[r2SCAN+rVV10] monazite-type BiPO4 in P21/c: shear modulus G = 53 GPa, Young's modulus = 138 GPa